DFT results

* Mo₃Ge₂Si₄ (space group Immm): DFT (r2SCAN) density 7.23 g/cm³, energy above competing phases 39 meV/atom, cohesive energy 5.14 eV/atom, states at Fermi level 0.07 per eV per atom
* LaFe₂AsN (space group Cmcm): DFT (r2SCAN) formation energy -0.80 eV/atom
* Ca₂PaN₃ (space group C2/c), neutral N vacancy: DFT (r2SCAN) change of the net moment by a vacancy 0.00 μB
* TiTaCN (space group P63mc): DFT (r2SCAN) magnetic moment 0.00 μB/atom
* Ti₈Ge₁₆O₄₇Se (11̄0) surface (space group P1): DFT (r2SCAN) surface energy 0.69 J/m2
* Nb3SeS3 (space group P63/m): r²SCAN+rVV10 formation energy -1.21 eV/atom
* KLuZrO₄ (space group P4̄2₁m): DFT (r2SCAN) mean surface energy of the equilibrium shape 0.59 J/m², share of the equilibrium shape on its main form of face 62 %, flatness of the equilibrium shape 3.29, elongation of the equilibrium shape 1, sphericity of the equilibrium shape 0.72, formation energy of a 5 nm particle -3.226 eV per atom
* Na₂MgNb₄O₈ (space group P2/m): DFT (r2SCAN) magnetic moment 0.00 μB/atom
* ZrGaAl2 (space group I4/mmm), (001) surface: DFT (r2SCAN) surface energy 1.70 J/m2
* tetragonal YSF: DFT (r2SCAN) electronic permittivity by r2SCAN 5.34
* Y₃Ag₂In (space group P3̄m1): DFT (r2SCAN) density 6.67 g/cm³, energy above competing phases 8 meV/atom, cohesive energy 3.85 eV/atom, states at Fermi level 0.72 per eV per atom
* Mo4NiGe3 (space group I4/mcm), (101) surface, no spin: DFT (r2SCAN) surface energy 1.84 J/m2
* HfNiSi (013) surface (space group Pnma), NM calculation: DFT (r2SCAN) surface energy 2.33 J/m2
* Hf₄ZnN₂ (130) surface (space group Cmcm): DFT (r2SCAN) surface energy 1.87 J/m2
* HfZnGe (space group I4/mmm): DFT (r2SCAN) bulk modulus 123 GPa
* Cd₆Te₅S (space group Cm): r²SCAN+rVV10 density 5.67 g/cm³, energy above competing phases 14 meV/atom, cohesive energy 2.51 eV/atom
* LuSc₂WRu₄ (011̄8) surface (space group R3̄m): DFT (r2SCAN) surface energy 2.32 J/m2
* alpha′-NaV₂O₅: DFT (r2SCAN) bulk modulus 60 GPa
* Li₂MnHfO₄ (space group P4₁): r²SCAN+U shear modulus 49 GPa, Young's modulus 123 GPa
* La4AlTe3 (space group Pm-3m): DFT (r2SCAN) formation energy -1.48 eV/atom
* Li₃VSe₄ (space group I4̄2m): hybrid DFT (HSE06) calculated band gap 2.12 eV
* YIn2(PO4)3 (space group Imma), (310) surface: DFT (r2SCAN) surface energy 0.91 J/m2
* MnZn15Ge16As24P8 (space group P1): HSEsol calculated band gap 1.32 eV
* CsTa₁₄Si₁₄N₃₅ (space group P6̄): DFT (r2SCAN) volume 13.1 Å³/atom
* Mg3Co3(AsO4)4 (space group P21/c): r²SCAN+U calculated least direct gap 3.11 eV
* TmRhGe (010) surface (space group Pnma): RPBE adsorption energy of C by RPBE 2.11 eV
* B1 LaTe: r²SCAN+rVV10 shear modulus 24 GPa, Young's modulus 64 GPa
* ordered K₁.₅Li₂.₅Bi (space group P3̄m1): DFT (PBEsol) density 2.82 g/cm³, energy above competing phases 35 meV/atom, states at Fermi level 0.27 per eV per atom
* Mg₁₃Al₁₆ (310) surface (space group I4̄3m): DFT (r2SCAN) work function 3.90 eV
* Mg₂₂SnTe₂₄ (space group P1), interstitial Ag atom: r²SCAN+rVV10 volume that one added Ag atom takes up 28.7 Å³, change of the cell's net moment with one Ag atom added 0.00 μB
* Mo2ReSi (space group P42/mmc), (110) surface: RPBE adsorption energy of N by RPBE -0.47 eV
* Cs2K (space group P42/mnm), (111) surface: DFT (r2SCAN) surface energy 0.08 J/m2